HISS + transition-state theory with a kT/h prefactor run on Si dangling bond (three C back bonds) near the interface of SiO₂ with the polar faces of 4H-SiC, 0.8 Å into the 4H-SiC from interface 1, the Si face, (0001), of 4H-SiC against SiO2, total charge -1, reaction: Si-H → H in one of that atom's back bonds (remark: one path at one site in one model; the bonds that change differ from those named; the same calculation in HSE06 missed its lab check) finished: common logarithm of the zero-point-corrected back-reaction rate in s⁻¹ at 125 °C = 8.4, common logarithm of the zero-point-corrected back-reaction rate in s⁻¹ at 400 °C = 10.5
scalar-relativistic Hartree-Fock run on an isolated pair of neutral K and Zr atoms, lowest electronic state found, relative to the separate atoms (remark: not checked against measurements) finished: interatomic potential at 1.2 Å = 66.48 eV, interatomic potential at 1.3 Å = 47.24 eV, interatomic potential at 1.4 Å = 33.84 eV, interatomic potential at 1.5 Å = 24.31 eV, interatomic potential at 1.6 Å = 17.48 eV, interatomic potential at 1.8 Å = 9.114 eV
scalar-relativistic r²SCAN run on isolated neutral Cd–Te atom pair, different orbitals for different spins, lowest state found finished: expectation value of S² at a separation of 0.35 Å = 0.00, expectation value of S² at a separation of 0.4 Å = 0.00, expectation value of S² at a separation of 0.45 Å = 0.00, expectation value of S² at a separation of 0.5 Å = 2.00, expectation value of S² at a separation of 0.6 Å = 2.00, expectation value of S² at a separation of 0.7 Å = 2.01
DFT-HSE06 run on H interstitial in amorphous In-Ga-Zn-O (In:Ga:Zn = 2:1:2), S7 (161-atom structural model) (remark: a learned potential made the glass; the activation energy is too high, to judge by measurements) finished: migration energy for long-range transport measured from the global-minimum site, charge state +1 = 1.42 eV